First-principles data

the (001) ScTi₅Co₆ surface (#71) (6.3 Å thick film) was studied in DFT-PBEsol, where its net magnetization equals 0.00 μB per atom.